First-principles data

unsupported ultrathin film of rutile-phase GeO₂ (P42/mnm) consisting of 6 cation planes parallel to (101), 2×1 slab, both faces treated alike, 1 × (2 N substituting 3 O) per face, per 46 Å² cell
functional: r2SCAN+rVV10
remark: not checked against measurements
ECoN in cation layer 1 from the surface (mean of both sides): 4.2
ECoN in cation layer 2 from the surface (mean of both sides): 5.6
ECoN in cation layer 3 from the surface (mean of both sides): 6.0

a free-standing (11-20) film of 10 cation layers cut from α (corundum, R-3c) Ga2O3, indexed on a 5.0 × 5.0 × 13.4 Å cell, bare
functional: r2SCAN+rVV10
remark: not checked against measurements
ECoN in cation layer 1 from the surface (mean of both sides): 4.3
ECoN in cation layer 2 from the surface (mean of both sides): 5.4
ECoN in cation layer 3 from the surface (mean of both sides): 5.7
ECoN in cation layer 4 from the surface (mean of both sides): 5.7
ECoN in cation layer 5 from the surface (mean of both sides): 5.7